Calculations on an O atom (bonded to 3 In and 1 Zn; 3.09 Å from the defect) at an O vacancy holding two H (charge 0; as two H on metals; the missing O was bonded to 1 In, 1 Ga and 1 Zn; nearest metals Ga at 1.8 Å, Zn at 2.2 Å, In at 2.3 Å, Zn at 2.8 Å and Ga at 3.6 Å) in amorphous InGaZnO4 with r2SCAN meta-GGA (remark: such values missed their lab check; a learned potential made the glass; includes a lasting rearrangement of the glass) yield a NQCC C_Q for ¹⁷O of -3.53 MHz and an EFG asymmetry parameter η of 0.69.
Calculations on an O atom (bonded to 2 In and 1 Ga; to 2 In and 2 Ga without the defect; 2.75 Å from the defect) at interstitial H (charge -1; as H on metal; nearest metals Ga at 1.6 Å, Ga at 2.9 Å, Ga at 3.1 Å, In at 3.2 Å and In at 3.2 Å) in amorphous 1:4:1 indium-gallium-zinc oxide with LAK on r²SCAN geometries (remark: such values missed their lab check; a learned potential made the glass; usually not the lowest form at this charge; includes a lasting rearrangement of the glass) yield a NQCC C_Q for ¹⁷O of 5.37 MHz.
With HSE06 on r²SCAN geometries, we obtain for an O atom (bonded to 1 Ga and 2 Zn; 2.97 Å from the defect) (the higher in coupling of 2 such) at an O vacancy holding one H (charge +1; as H on metal; the missing O was bonded to 2 Ga and 2 Zn; nearest metals Zn at 1.8 Å, Zn at 2.0 Å, Ga at 2.5 Å, Zn at 3.0 Å and Ga at 3.0 Å) in amorphous Ga-Zn oxide (Ga:Zn = 1:1) (remark: such values missed their lab check; a learned potential made the glass) a NQCC C_Q for ¹⁷O of 5.76 MHz.
Calculations on an O atom (bonded to 2 In, 1 Ga and 1 Zn; to 1 In, 1 Ga and 1 Zn without the defect; 2.69 Å from the defect) at an O vacancy holding two H (charge 0; as two H on metals; the missing O was bonded to 1 In, 1 Ga and 2 Zn; nearest metals Zn at 2.0 Å, Zn at 2.0 Å, Ga at 2.5 Å, In at 2.8 Å and Zn at 3.1 Å) in amorphous 2:1:2 indium-gallium-zinc oxide with LAK on r²SCAN geometries (remark: such values missed their lab check; a learned potential made the glass; includes a lasting rearrangement of the glass) yield a NQCC C_Q for ¹⁷O of -3.43 MHz.